Calculated properties

[HSE06-D3(BJ)//r²SCAN+rVV10] β-Si3N4(0001) with NH2 at 6.0 × 10¹⁴ cm⁻² and NH at 6.0 × 10¹⁴ cm⁻², reaction N-Zr(C5H5)(NMe2)2* + NH3 + NH3 → N-Zr(C5H5)(NH2)(NMe2)* + HNMe2 + NH3 (co-reactant's ligand exchange; following N-H* + ZrCp(NMe2)3 → N-Zr(C5H5)(NMe2)2* + HNMe2; the grafted Zr is bonded to one NH of the surface), 1.50 nm² cell: calculated thin-slab band gap including surface states before the reaction = 4.11 eV, top of the slab's occupied states referenced to vacuum before the step = -4.94 eV, position of the initial slab's lowest empty electronic state relative to E_vac = -0.82 eV, calculated thin-slab Eg at the TS including surface states = 3.84 eV, calculated thin-slab band gap including surface states after the reaction and removal of any gaseous product = 4.19 eV, E_HOMO (slab, vs. vacuum, after reaction, any gas product removed) = -5.02 eV
[HSE06-D3(BJ)//r²SCAN+rVV10] OH-terminated α-quartz SiO2(0001) (geminal silanols, 9.7 OH/nm²), etch step (*O)SiF3 + CH3F(g) → *OCH3 + SiF4(g) (CH3F breaking the last Si-O back bond; once the site has reacted with 1 HF), 1.44 nm² cell: calculated band gap of the thin slab before the reaction step, including surface states = 7.45 eV, highest occupied orbital energy of the initial slab on the absolute vacuum scale = -9.12 eV, lowest unoccupied orbital energy of the initial slab on the absolute vacuum scale = -1.67 eV
[r²SCAN+rVV10] Si0.5Ge0.5(100)-(2×1), with one H on each dimer atom, etch step (*Si)Ge(OH)3 + H2O(g) + H2O(g) → *SiH + Ge(OH)4(g) + H2O(g) (H2O breaking the last Ge-Si back bond, with a second H2O as the proton's relay; once the site has reacted with 2 H2O), at the Ge that starts bonded to O at 1.78, O at 1.79, O at 1.80 and Si at 2.39 Å, whose 2.39 Å bond breaks, 1.22 nm² cell (remark: its k-points omit Γ, so the gap may be too wide; may include the relief of strain in an etched pit; one random arrangement of the alloy): calculated thin-slab band gap including surface states after the reaction step and removal of any gaseous product = 1.81 eV
[HSE06-D3(BJ)//r²SCAN+rVV10] (111) surface of germanium with every outermost atom terminated by a single hydrogen atom, etch step (*Ge)3GeH + F2(g) → (*Ge)2GeHF + *GeF (F2 breaking the Ge-Ge back bond), 1.25 nm² cell (remark: its k-points omit Γ, so the gap may be too wide): calculated band gap of the thin slab before the reaction step, including surface states = 1.82 eV, highest occupied orbital energy of the initial slab on the absolute vacuum scale = -4.86 eV, lowest unoccupied orbital energy of the initial slab on the absolute vacuum scale = -3.04 eV, calculated thin-slab band gap including surface states after the reaction step and removal of any gaseous product = 1.94 eV, highest occupied eigenvalue of the reacted slab, referenced to the vacuum level, with no gas-phase products present = -5.10 eV, lowest unoccupied energy level of the slab relative to vacuum after the reaction step and removal of any gaseous product = -3.16 eV
[HSE06-D3(BJ)//r²SCAN+rVV10] bare Si(100), with buckled dimers (p(2×2)), reaction SiMe3(NHSiMe3) → SiMe3* + NHSiMe3* (dissociative adsorption), 1.18 nm² cell (remark: its k-points omit Γ, so the gap may be too wide): calculated thin-slab band gap including surface states before the reaction = 0.80 eV, top of the slab's occupied states referenced to vacuum before the step = -5.50 eV, position of the initial slab's lowest empty electronic state relative to E_vac = -4.70 eV, calculated thin-slab Eg at the TS including surface states = 0.87 eV, calculated E_gap (thin slab, incl. surface states, products adsorbed) = 0.95 eV